First-principles data

Within rev-vdW-DF2, Ge2SbAlTe5 in P3m1 is found to have an enthalpy of formation of -0.17 eV atom⁻¹.

Mg2Ni3Ga in R-3m (uniaxial strain ε = +4.5% along [1-100]) was studied in LDA, where its N(E) within ~0.2 eV of EF equals 0.461 states/eV per atom, its total energy per atom referenced to zero strain equals 14.96 meV atom⁻¹ and its tension-positive uniaxial stress equals 7.920 GPa.

Within PET-OMAD-S (machine-learned potential), PdNi6AgIn4 in Pmm2 (ε_biax = +1.5% in the (001) plane) is found to have a total energy per atom referenced to zero strain of 4.126 meV atom⁻¹ and an average of the two in-plane principal stresses (tension taken as positive) of 2.671 GPa.

Within TPSS, MgCuO2 in Pm is found to have a net magnetic moment μ of 0.20 μB/atom.

Within GGA-PBEsol, a two-dimensional structure of TiMo3S6Se2 (+2% in-plane biaxial strain) (remark: doubtful: the gap is so narrow that the bands may be crossed or inverted) is found to have a computed Eg of 0.04 eV.

Within GGA-PBE, PbSi3C3Sn in R3m is found to have a N(E) within ~0.2 eV of EF of 0.216 states/eV per atom.

Mo2S3Se in P3m1 (+1.5% uniaxial strain along [1-100]) was studied in PBE+D3(BJ), where its mean lateral strain ε_lat equals -0.267 %.

Within GGA-PBEsol, LiPbAlAs2 in Pmmm is found to have a N(E) within ~0.2 eV of EF of 0.478 states/eV per atom.

InCo3BiS2 in R-3m (-3% biaxial strain in the (0001) plane) was studied in GGA-PBEsol, where its N(E) within ~0.2 eV of EF equals 0.522 states/eV per atom, its spin polarization P close to the Fermi level equals 20.99 %, its maximum spin magnetic moment on a single atom equals 0.255 Bohr magnetons, its total energy per atom referenced to zero strain equals 22.12 meV atom⁻¹ and its average of the two in-plane principal stresses (tension taken as positive) equals -7.842 GPa.

Within HSE06@PBE, InGaS2 in P-6m2 (+2.25% biaxial strain in the (0001) plane, other dimensions held) is found to have a computed lowest direct bandgap of 1.422 eV.

TaNb3Se8 in P2/m was studied in GGA-PBE (remark: doubtful: it includes the strain energy of another functional's geometry), where its enthalpy of formation equals -0.79 eV atom⁻¹.

Within PET-OMAD-S (machine-learned potential), InAl2As3 in I-4m2 is found to have a single-crystal elastic constant C44 of 39.86 GPa, a ν (Hill average) of 0.291, a Vickers hardness HV from an empirical formula of 4.580 GPa, a longitudinal wave velocity of the polycrystalline aggregate of 4.819 km/s, a speed of sound (shear waves, polycrystal) of 2.615 km/s and a Debye temperature from elastic constants of 298.8 K.